Relaxed structures from a DFT study of these cases:
- MoO2Cl2 adsorbed on a full inhibitor layer of butanethiol (bound by BuSH → C4H9S* + ½ H2; 5.7 per nm²) on Ru(0001), with a quarter layer of O in hcp hollows (2×2)
- the reaction MoO2Cl2 → MoO2Cl* + Cl* at a full inhibitor layer of butanethiol (bound by BuSH → C4H9S* + ½ H2; 5.7 per nm²) on Ru(0001), with a quarter layer of O in hcp hollows (2×2)
- the reaction [C4H9S]* + MoO2Cl2 → Cl* + [C4H9S]MoO2Cl at a full inhibitor layer of butanethiol (bound by BuSH → C4H9S* + ½ H2; 5.7 per nm²) on Ru(0001), with a quarter layer of O in hcp hollows (2×2)
- MoO2Cl2 adsorbed on a full inhibitor layer of butanethiol (bound by BuSH → C4H9S* + ½ H2; 5.7 per nm²), less one molecule per cell, on Ru(0001), with a quarter layer of O in hcp hollows (2×2)
- the reaction [C4H9S]* + MoO2Cl2 → Cl* + [C4H9S]MoO2Cl at a full inhibitor layer of butanethiol (bound by BuSH → C4H9S* + ½ H2; 5.7 per nm²), less one molecule per cell, on Ru(0001), with a quarter layer of O in hcp hollows (2×2)

They can include metastable forms and reference structures, such as a clean host or a free molecule. Learned potentials proposed many of the starting structures, and made any amorphous part.

A slab (C36Cl2H81MoO9Ru112S9), relaxed in r2SCAN+rVV10 with the first 56 atoms held:
250
Lattice="14.2712 0 0 -7.1356 12.3592 0 0 0 30" pbc="T T F"
Ru 4.077 0.589 6
Ru 11.213 0.589 6
Ru -0.51 1.471 6
Ru 6.626 1.471 6
Ru 2.039 2.354 6
Ru 9.174 2.354 6
Ru 4.587 3.237 6
Ru 11.723 3.237 6
Ru 0 4.12 6
Ru 7.136 4.12 6
Ru 2.548 5.003 6
Ru 9.684 5.003 6
Ru -2.039 5.885 6
Ru 5.097 5.885 6
Ru 0.51 6.768 6
Ru 7.645 6.768 6
Ru -4.078 7.651 6
Ru 3.058 7.651 6
Ru -1.529 8.534 6
Ru 5.607 8.534 6
Ru 1.019 9.417 6
Ru 8.155 9.417 6
Ru -3.568 10.299 6
Ru 3.568 10.299 6
Ru -1.019 11.182 6
Ru 6.116 11.182 6
Ru -5.606 12.065 6
Ru 1.529 12.065 6
Ru 5.606 0.294 8.126
Ru 12.742 0.294 8.126
Ru 1.019 1.177 8.126
Ru 8.155 1.177 8.126
Ru 3.568 2.06 8.126
Ru 10.703 2.06 8.126
Ru -1.019 2.943 8.126
Ru 6.116 2.943 8.126
Ru 1.529 3.826 8.126
Ru 8.665 3.826 8.126
Ru 4.078 4.708 8.126
Ru 11.213 4.708 8.126
Ru -0.51 5.591 8.126
Ru 6.626 5.591 8.126
Ru 2.039 6.474 8.126
Ru 9.174 6.474 8.126
Ru -2.549 7.357 8.126
Ru 4.587 7.357 8.126
Ru 0 8.239 8.126
Ru 7.136 8.239 8.126
Ru -4.587 9.122 8.126
Ru 2.548 9.122 8.126
Ru -2.039 10.005 8.126
Ru 5.097 10.005 8.126
Ru 0.51 10.888 8.126
Ru 7.645 10.888 8.126
Ru -4.077 11.771 8.126
Ru 3.058 11.771 8.126
Ru 4.093 0.583 10.238
Ru 11.219 0.605 10.233
Ru 6.65 1.448 10.25
Ru 9.166 2.334 10.234
Ru 11.739 3.224 10.229
Ru -0.014 4.125 10.237
Ru 7.146 4.142 10.233
Ru -2.024 5.915 10.235
Ru 5.11 5.876 10.221
Ru 0.498 6.796 10.245
Ru -4.088 7.642 10.234
Ru 3.082 7.65 10.244
Ru -1.5 8.524 10.233
Ru 1.014 9.401 10.245
Ru -3.588 10.324 10.239
Ru 3.591 10.287 10.241
Ru -0.991 11.21 10.227
Ru 6.111 11.187 10.239
Ru -0.529 1.491 10.264
Ru 2.048 2.354 10.275
Ru 4.566 3.245 10.265
Ru 2.571 4.989 10.264
Ru 9.666 5.039 10.256
Ru 7.658 6.747 10.258
Ru 5.573 8.539 10.286
Ru 8.134 9.435 10.258
Ru -5.59 12.043 10.288
Ru 1.514 12.099 10.251
Ru 5.702 0.219 12.341
Ru 12.681 0.333 12.345
Ru 0.988 1.19 12.33
Ru 10.785 2.058 12.301
Ru 6.16 2.904 12.296
Ru 8.64 3.861 12.297
Ru 11.212 4.71 12.286
Ru 6.731 5.542 12.331
Ru -0.594 5.7 12.313
Ru 2.008 6.508 12.303
Ru -2.484 7.327 12.309
Ru 7.156 8.192 12.281
Ru 2.607 9.127 12.286
Ru -4.605 9.17 12.285
Ru -2.007 9.99 12.266
Ru 0.47 10.954 12.326
Ru 3.026 11.787 12.287
Ru 3.574 2.092 12.384
Ru -1.097 2.863 12.412
Ru 1.592 3.842 12.361
Ru 4.053 4.649 12.38
Ru 4.569 7.401 12.425
Ru 5.032 9.923 12.42
Ru 7.727 10.87 12.415
Ru -4.113 11.688 12.407
Ru 9.13 6.354 12.516
Ru -0.066 8.182 12.728
Ru 8.103 1.092 12.779
O -0.073 4.209 13.422
O 4.143 0.542 13.502
O 9.346 2.487 13.547
O 5.195 5.827 13.525
O -4.084 7.74 13.466
O 1.18 9.55 13.548
O 6.08 11.174 13.501
S -0.373 1.534 14.234
S 3.036 3.529 14.195
S 10.142 5.092 14.346
S 0.943 6.724 14.341
S -1.62 9.067 14.341
S -5.133 10.763 14.318
S 6.56 2.053 14.421
S 4.653 8.688 14.397
S 2.101 12.082 14.39
H 7.025 9.042 14.684
H 6.577 7.31 14.841
H 11.025 1.237 15.009
H -2.465 6.726 15.054
C 6.314 8.334 15.13
H 1.985 0.65 15.222
H 7.036 4.253 15.233
H 0.096 10.577 15.2
H 8.469 3.244 15.322
H 0.364 3.555 15.324
C 7.402 3.264 15.532
H -2.114 11.719 15.492
C 10.262 0.691 15.565
H 4.771 4.337 15.616
H 3.399 5.452 15.567
C -3.226 6.134 15.561
H 1.488 8.718 15.624
C -0.764 10.06 15.621
C -0.066 2.624 15.694
C 3.684 4.405 15.693
C -5.117 12.018 15.676
H 12.185 3.33 15.832
H 2.697 7.458 15.796
C 1.623 7.649 15.782
H 9.696 7.781 15.776
H 4.293 11.295 16.008
H 9.609 1.411 16.065
H -4.136 11.884 16.133
H -2.715 5.389 16.178
H 0.675 2.086 16.287
C -1.735 11.03 16.256
H 7.088 12.104 16.277
C 10.144 7.01 16.411
H -0.415 9.338 16.364
C -1.338 2.858 16.48
C 6.331 8.467 16.645
C 3.735 12.066 16.555
H -2.594 10.484 16.665
C -6.225 11.758 16.681
H 12.515 1.896 16.788
H 9.324 6.414 16.831
H 7.938 10.679 16.829
H 6.881 0.067 16.9
H 5.676 6.444 16.935
H -0.159 7.175 16.894
H 6.022 9.477 16.936
H 3.414 2.716 16.979
C 7.122 2.982 16.996
H 2.05 3.821 16.96
C 3.144 3.778 16.959
C 0.93 7.107 17.021
H 7.375 8.356 16.963
H 2.062 10.764 16.955
H 1.149 6.035 17.107
H -2.47 8.182 17.108
H 11.611 0.251 17.153
H 6.044 2.899 17.176
H 4.418 7.638 17.174
H 7.552 2.016 17.282
H 4.555 0.972 17.443
H -0.763 4.71 17.419
C 5.478 7.433 17.367
C -1.041 11.819 17.359
C -3.336 7.668 17.541
C 2.73 11.433 17.51
H 7.269 5.039 17.613
C -1.095 3.711 17.723
H 8.784 4.162 17.666
H -4.56 9.447 17.683
H 1.493 1.092 17.909
C 7.713 4.073 17.884
H 2.097 12.217 17.937
C 1.203 0.042 18.037
H 11.096 4.243 18.045
H -0.536 11.131 18.045
C 5.126 0.341 18.13
C 3.672 4.466 18.214
H 4.765 4.526 18.167
H 3.313 5.502 18.233
H -2.934 6.895 18.206
H 4.024 9.855 18.238
H -0.272 3.277 18.304
C 1.337 7.808 18.31
C -4.171 8.661 18.338
H 1.033 8.86 18.267
H 2.429 7.813 18.398
H -5.061 11.907 18.479
H 13.432 0.503 18.603
C 11.934 3.811 18.599
C 3.419 10.675 18.634
H -2.722 12.097 18.7
H 5.645 1.002 18.827
H 9.243 8.17 18.808
H 11.619 2.824 18.948
C 5.745 7.418 18.865
C 7.154 12.305 18.988
H 6.783 7.14 19.069
H -3.586 9.14 19.126
H 6.836 11.266 19.115
H 4.08 11.336 19.201
H 5.576 8.404 19.304
H 2.699 10.249 19.336
C 7.508 3.797 19.367
H 5.103 6.706 19.388
H 3.646 2.719 19.497
H 2.159 3.669 19.549
C 3.249 3.737 19.482
H -2.161 4.436 19.477
H -0.369 7.144 19.47
C 0.722 7.136 19.53
H 6.446 3.703 19.61
H 1.043 6.092 19.6
H 7.994 2.864 19.658
H 0.26 0.344 19.975
O 8.057 0.349 20.044
H 7.919 4.599 19.984
H 3.607 4.247 20.378
H 1.007 7.639 20.455
Cl -0.984 10.152 20.743
Mo 0.019 12.106 21.342
Cl 5.534 1.237 21.898
O 1.031 11.838 22.659

A slab (C36Cl2H81MoO9Ru112S9), relaxed in r2SCAN+rVV10 with the first 56 atoms held:
250
Lattice="14.2712 0 0 -7.1356 12.3592 0 0 0 30" pbc="T T F"
Ru 4.077 0.589 6
Ru 11.213 0.589 6
Ru -0.51 1.471 6
Ru 6.626 1.471 6
Ru 2.039 2.354 6
Ru 9.174 2.354 6
Ru 4.587 3.237 6
Ru 11.723 3.237 6
Ru 0 4.12 6
Ru 7.136 4.12 6
Ru 2.548 5.003 6
Ru 9.684 5.003 6
Ru -2.039 5.885 6
Ru 5.097 5.885 6
Ru 0.51 6.768 6
Ru 7.645 6.768 6
Ru -4.078 7.651 6
Ru 3.058 7.651 6
Ru -1.529 8.534 6
Ru 5.607 8.534 6
Ru 1.019 9.417 6
Ru 8.155 9.417 6
Ru -3.568 10.299 6
Ru 3.568 10.299 6
Ru -1.019 11.182 6
Ru 6.116 11.182 6
Ru -5.606 12.065 6
Ru 1.529 12.065 6
Ru 5.606 0.294 8.126
Ru 12.742 0.294 8.126
Ru 1.019 1.177 8.126
Ru 8.155 1.177 8.126
Ru 3.568 2.06 8.126
Ru 10.703 2.06 8.126
Ru -1.019 2.943 8.126
Ru 6.116 2.943 8.126
Ru 1.529 3.826 8.126
Ru 8.665 3.826 8.126
Ru 4.078 4.708 8.126
Ru 11.213 4.708 8.126
Ru -0.51 5.591 8.126
Ru 6.626 5.591 8.126
Ru 2.039 6.474 8.126
Ru 9.174 6.474 8.126
Ru -2.549 7.357 8.126
Ru 4.587 7.357 8.126
Ru 0 8.239 8.126
Ru 7.136 8.239 8.126
Ru -4.587 9.122 8.126
Ru 2.548 9.122 8.126
Ru -2.039 10.005 8.126
Ru 5.097 10.005 8.126
Ru 0.51 10.888 8.126
Ru 7.645 10.888 8.126
Ru -4.077 11.771 8.126
Ru 3.058 11.771 8.126
Ru 4.091 0.588 10.227
Ru 11.233 0.614 10.232
Ru 9.166 2.334 10.229
Ru 11.75 3.228 10.246
Ru 7.151 4.126 10.248
Ru 9.668 5.003 10.222
Ru -2.016 5.909 10.232
Ru 5.108 5.889 10.22
Ru 7.65 6.74 10.238
Ru -4.078 7.641 10.227
Ru -1.513 8.507 10.236
Ru 1 9.4 10.248
Ru -3.59 10.311 10.23
Ru -1.004 11.204 10.223
Ru 6.117 11.197 10.227
Ru 1.508 12.091 10.246
Ru -0.525 1.496 10.262
Ru 6.654 1.452 10.254
Ru 2.044 2.361 10.268
Ru 4.571 3.249 10.256
Ru -0.016 4.113 10.261
Ru 2.57 4.995 10.271
Ru 0.499 6.8 10.268
Ru 3.063 7.664 10.266
Ru 5.596 8.545 10.264
Ru 8.152 9.434 10.255
Ru 3.576 10.282 10.252
Ru -5.594 12.049 10.282
Ru 5.683 0.216 12.33
Ru 12.66 0.361 12.341
Ru 0.98 1.201 12.322
Ru 10.771 2.028 12.314
Ru 6.16 2.907 12.3
Ru 8.653 3.944 12.317
Ru 11.222 4.708 12.274
Ru 6.744 5.547 12.32
Ru -0.564 5.676 12.334
Ru 9.14 6.42 12.299
Ru 2.003 6.51 12.322
Ru -2.564 7.299 12.316
Ru 7.174 8.203 12.287
Ru -4.571 9.092 12.292
Ru -2.032 9.957 12.255
Ru 0.446 10.96 12.31
Ru 3.023 11.812 12.283
Ru 3.581 2.087 12.366
Ru 1.637 3.845 12.381
Ru 4.065 4.644 12.359
Ru 4.599 7.392 12.367
Ru 2.623 9.146 12.386
Ru 5.044 9.955 12.35
Ru 7.72 10.877 12.405
Ru -4.109 11.683 12.373
Ru -1.121 2.884 12.721
Ru -0.095 8.183 12.735
Ru 8.081 1.093 12.759
O 4.122 0.529 13.492
O 9.273 2.544 13.505
O 0.079 4.256 13.509
O 5.204 5.841 13.474
O 1.078 9.592 13.543
O 6.079 11.182 13.476
O 9.91 7.478 13.878
S 3.113 3.566 14.227
S 4.096 8.866 14.193
S -5.058 10.631 14.221
S -0.138 1.418 14.34
S -1.688 9.045 14.343
S 6.538 2.006 14.407
S 11.628 3.845 14.377
S 0.934 6.768 14.368
S 2.121 12.118 14.397
Cl 7.16 8.038 14.71
H -1.313 11.301 15.063
H 7.244 4.147 15.262
H 3.565 5.676 15.26
H 2.066 0.341 15.442
H 10.163 1.799 15.392
H -2.228 5.975 15.397
H 5.611 10.232 15.438
H 0.082 10.302 15.43
H 11.281 0.444 15.479
H 4.876 4.53 15.516
C -1.006 10.34 15.486
C 10.234 0.736 15.616
H 8.465 2.93 15.555
C 7.393 3.12 15.602
H 0.3 3.418 15.626
C 3.794 4.656 15.571
H -0.817 4.945 15.567
C -1.903 4.963 15.649
H 1.484 8.794 15.6
Mo 9.311 7.224 15.684
C 4.622 9.844 15.685
H 3.911 10.669 15.711
C -4.677 11.711 15.668
H -3.586 11.778 15.684
H 1.576 2.223 15.81
C 0.494 2.36 15.792
O 9.352 5.533 15.773
C 1.538 7.726 15.817
H 2.588 7.453 15.923
O -3.603 7.886 16.474
H -0.334 7.462 16.838
H 5.167 8.101 16.822
H 13.027 1.865 16.938
C 3.235 4.325 16.934
H 2.145 4.41 16.921
H 10.761 4.4 16.937
H -2.593 10.114 16.94
C -1.503 10.189 16.913
H -6.335 11.06 16.863
C -5.242 11.095 16.929
C 9.712 0.398 17.003
C 6.844 2.892 17.001
H 5.783 3.162 17.04
C -2.43 4.524 17.01
C 0.732 7.322 17.042
C 4.608 9.032 16.959
H -4.911 10.056 17.015
H 8.681 0.756 17.089
C -0.158 1.826 17.052
H 2.526 11.667 17.131
H 0.088 0.768 17.182
H 6.888 1.826 17.248
H 3.468 3.286 17.199
H 0.862 6.248 17.224
H 3.581 8.774 17.222
H -2.02 3.546 17.264
H -1.138 9.257 17.347
H -1.554 12.279 17.404
H 0.031 11.558 17.547
Cl 7.929 7.55 17.632
H 3.575 6.304 17.698
C -1.031 11.379 17.748
H 7.615 4.754 17.773
H -2.313 6.526 17.791
H 6.285 9.995 17.884
H 11.577 0.621 18.045
H 10.604 2.077 18.011
H 8.674 3.385 18.008
C 7.622 3.693 18.041
H 4.902 5.207 17.984
C 3.808 5.273 17.986
H 2.016 0.537 18.115
C 10.55 0.99 18.128
H 0.074 3.681 18.113
C -2.133 5.507 18.14
H 1.062 9.174 18.093
C 5.231 9.818 18.112
H 4.749 10.799 18.191
C -4.808 11.849 18.181
H -3.715 11.866 18.221
C 0.27 2.617 18.286
C 1.134 8.098 18.295
H 1.353 2.531 18.417
H -1.076 5.45 18.416
H 2.187 7.902 18.521
H 10.214 5.417 19.118
C -1.233 11.182 19.245
H -0.77 7.931 19.332
C 7.072 3.505 19.448
C 3.261 4.991 19.377
H 2.171 5.08 19.391
C -3.007 5.235 19.358
H 5.582 8.089 19.36
C 5.111 9.072 19.433
H -6.46 11.215 19.432
C -5.366 11.21 19.445
C 9.985 0.639 19.497
H 12.749 2.304 19.461
H 6.045 3.872 19.522
C 0.29 7.739 19.511
H -5.052 10.167 19.522
H -2.261 10.894 19.478
H 8.966 1.018 19.606
C -0.443 2.163 19.552
H -0.582 10.393 19.624
H 2.816 11.914 19.638
H -0.262 1.103 19.746
H 7.062 2.449 19.732
H 3.512 3.978 19.701
H 11.358 4.198 19.695
H 4.063 8.928 19.71
H 0.393 6.68 19.759
H -1.008 12.096 19.8
H 3.665 5.689 20.113
H 7.671 4.045 20.183
H -2.738 5.881 20.197
H 5.598 9.616 20.245
H 10.587 1.062 20.304
H -5.038 11.737 20.342
H -0.105 2.727 20.423
H 0.596 8.314 20.387

A slab (C36Cl2H81MoO9Ru112S9), relaxed in r2SCAN+rVV10 with the first 56 atoms held:
250
Lattice="14.2712 0 0 -7.1356 12.3592 0 0 0 30" pbc="T T F"
Ru 4.077 0.589 6
Ru 11.213 0.589 6
Ru -0.51 1.471 6
Ru 6.626 1.471 6
Ru 2.039 2.354 6
Ru 9.174 2.354 6
Ru 4.587 3.237 6
Ru 11.723 3.237 6
Ru 0 4.12 6
Ru 7.136 4.12 6
Ru 2.548 5.003 6
Ru 9.684 5.003 6
Ru -2.039 5.885 6
Ru 5.097 5.885 6
Ru 0.51 6.768 6
Ru 7.645 6.768 6
Ru -4.078 7.651 6
Ru 3.058 7.651 6
Ru -1.529 8.534 6
Ru 5.607 8.534 6
Ru 1.019 9.417 6
Ru 8.155 9.417 6
Ru -3.568 10.299 6
Ru 3.568 10.299 6
Ru -1.019 11.182 6
Ru 6.116 11.182 6
Ru -5.606 12.065 6
Ru 1.529 12.065 6
Ru 5.606 0.294 8.126
Ru 12.742 0.294 8.126
Ru 1.019 1.177 8.126
Ru 8.155 1.177 8.126
Ru 3.568 2.06 8.126
Ru 10.703 2.06 8.126
Ru -1.019 2.943 8.126
Ru 6.116 2.943 8.126
Ru 1.529 3.826 8.126
Ru 8.665 3.826 8.126
Ru 4.078 4.708 8.126
Ru 11.213 4.708 8.126
Ru -0.51 5.591 8.126
Ru 6.626 5.591 8.126
Ru 2.039 6.474 8.126
Ru 9.174 6.474 8.126
Ru -2.549 7.357 8.126
Ru 4.587 7.357 8.126
Ru 0 8.239 8.126
Ru 7.136 8.239 8.126
Ru -4.587 9.122 8.126
Ru 2.548 9.122 8.126
Ru -2.039 10.005 8.126
Ru 5.097 10.005 8.126
Ru 0.51 10.888 8.126
Ru 7.645 10.888 8.126
Ru -4.077 11.771 8.126
Ru 3.058 11.771 8.126
Ru 4.09 0.586 10.227
Ru 11.233 0.615 10.232
Ru 9.167 2.334 10.228
Ru 11.751 3.228 10.246
Ru 7.15 4.125 10.248
Ru 9.668 5.003 10.223
Ru -2.016 5.908 10.233
Ru 5.107 5.89 10.22
Ru 7.65 6.739 10.238
Ru -4.078 7.64 10.227
Ru -1.513 8.508 10.236
Ru 1 9.401 10.249
Ru -3.589 10.311 10.231
Ru -1.004 11.203 10.224
Ru 6.119 11.197 10.227
Ru 1.508 12.091 10.246
Ru -0.524 1.496 10.261
Ru 6.654 1.451 10.252
Ru 2.045 2.361 10.268
Ru 4.569 3.25 10.256
Ru -0.016 4.114 10.261
Ru 2.569 4.995 10.272
Ru 0.499 6.8 10.268
Ru 3.064 7.664 10.267
Ru 5.596 8.545 10.264
Ru 8.152 9.434 10.254
Ru 3.576 10.282 10.252
Ru -5.593 12.049 10.283
Ru 5.684 0.216 12.328
Ru 12.661 0.364 12.341
Ru 0.98 1.201 12.322
Ru 10.771 2.029 12.313
Ru 6.157 2.905 12.297
Ru 8.651 3.944 12.315
Ru 11.221 4.708 12.276
Ru 6.74 5.546 12.32
Ru -0.565 5.678 12.335
Ru 9.142 6.421 12.301
Ru 2.004 6.51 12.323
Ru -2.564 7.298 12.319
Ru 7.173 8.202 12.285
Ru -4.572 9.09 12.289
Ru -2.031 9.958 12.258
Ru 5.044 9.953 12.345
Ru 0.447 10.959 12.313
Ru 3.023 11.815 12.282
Ru 3.58 2.087 12.366
Ru 1.634 3.845 12.38
Ru 4.062 4.644 12.362
Ru 4.599 7.395 12.37
Ru 2.625 9.147 12.386
Ru 7.724 10.875 12.403
Ru -4.109 11.68 12.373
Ru -1.123 2.886 12.721
Ru -0.093 8.182 12.741
Ru 8.074 1.095 12.757
O 4.125 0.527 13.489
O 9.273 2.541 13.5
O 0.076 4.258 13.511
O 5.199 5.841 13.478
O 1.082 9.59 13.544
O 6.082 11.181 13.465
O 9.92 7.491 13.873
S 3.106 3.556 14.225
S 4.1 8.875 14.204
S -5.06 10.632 14.231
S -0.147 1.412 14.337
S -1.681 9.049 14.347
S 6.537 2.026 14.412
S 11.621 3.838 14.382
S 0.946 6.768 14.374
S 2.107 12.117 14.39
Cl 7.153 8.009 14.702
H -1.259 11.294 15.089
H 7.074 4.218 15.231
H 3.575 5.648 15.287
H 2.096 0.371 15.399
H -2.218 5.971 15.392
H 5.734 10.137 15.406
H 11.222 0.598 15.48
H 9.962 1.823 15.465
H 8.434 3.144 15.452
H 4.87 4.483 15.54
C -0.984 10.322 15.509
H 0.103 10.255 15.467
C 10.151 0.766 15.637
C 7.353 3.213 15.563
H 0.289 3.411 15.625
C 3.789 4.622 15.586
H -0.823 4.924 15.587
H 1.498 8.789 15.611
C 4.697 9.9 15.639
H 4.108 10.813 15.571
C -4.651 11.744 15.644
H -3.56 11.807 15.642
C -1.91 4.956 15.656
Mo 9.322 7.271 15.686
H 1.548 2.203 15.835
C 0.468 2.351 15.798
O 9.329 5.582 15.795
C 1.559 7.72 15.824
H 2.613 7.456 15.928
O -3.576 7.911 16.465
H 12.977 1.873 16.915
C 3.215 4.274 16.938
H 2.125 4.37 16.917
H 10.728 4.447 16.931
H -0.308 7.443 16.851
H 5.001 8.204 16.921
H -2.601 10.167 16.936
C -1.509 10.165 16.925
H -6.289 11.116 16.88
C -5.195 11.167 16.93
C 9.672 0.306 17.003
H 8.587 0.435 17.048
C 6.915 2.949 16.993
C -2.46 4.539 17.015
C 0.76 7.306 17.05
C 4.552 9.202 16.97
C -0.21 1.83 17.051
H 5.82 2.979 17.068
H -4.852 10.134 17.051
H 2.711 11.587 17.12
H 0.029 0.771 17.193
H 3.435 3.228 17.186
H 0.894 6.232 17.224
H 3.495 9.084 17.221
H 7.207 1.936 17.291
H 12.185 3.549 17.282
H -1.219 9.195 17.335
H -1.367 12.247 17.453
Cl 7.96 7.687 17.633
H 7.219 4.976 17.657
H 3.564 6.233 17.749
H 0.115 11.349 17.686
H 8.615 3.957 17.834
H -2.276 6.546 17.768
H 6.315 10.056 17.839
C -0.971 11.288 17.81
H 2.039 0.652 18.04
C 7.527 3.968 17.95
H 4.879 5.114 18.022
C 3.787 5.194 18.015
H 11.404 0.949 18.099
H 10.101 2.121 18.075
H 0.018 3.693 18.096
C -2.144 5.527 18.137
H 1.06 9.152 18.118
C 5.248 10.001 18.071
H 4.866 11.03 18.078
C -4.757 11.977 18.144
C 10.316 1.051 18.164
H -3.664 12.023 18.165
C 0.199 2.629 18.285
C 1.163 8.076 18.306
H 1.279 2.535 18.438
H -1.096 5.431 18.435
H 2.224 7.903 18.512
H 10.182 5.546 19.078
C -3.053 5.316 19.341
C -1.291 11.095 19.287
H 12.658 2.37 19.444
C 7.159 3.706 19.403
C 3.227 4.882 19.395
H 2.138 4.976 19.405
H -0.722 7.85 19.366
H 5.464 8.346 19.444
C 5.058 9.361 19.439
H -2.359 10.929 19.449
H -6.375 11.337 19.435
C -5.282 11.378 19.441
C 9.832 0.524 19.507
C -0.539 2.197 19.543
H 6.074 3.71 19.546
C 0.345 7.682 19.529
H 8.744 0.598 19.586
H -4.925 10.353 19.567
H 2.963 11.83 19.632
H -0.39 1.133 19.74
H 7.529 2.732 19.734
H 3.471 3.86 19.696
H 11.253 4.281 19.695
H 3.999 9.304 19.706
H -0.765 10.227 19.687
H 0.476 6.623 19.762
H -0.995 11.966 19.876
H 7.584 4.467 20.059
H 3.629 5.559 20.151
H -2.77 5.962 20.175
H 5.569 9.928 20.22
H 10.266 1.08 20.34
H -4.971 11.96 20.311
H -0.193 2.751 20.418
H 0.649 8.254 20.407
